DFT results

OsSb2O7 (space group Cmmm) by r2SCAN+rVV10 -> average volume per atom 13 Å³/atom
Sc3MoO6 (space group R-3) by r2SCAN+U -> average volume per atom 12 Å³/atom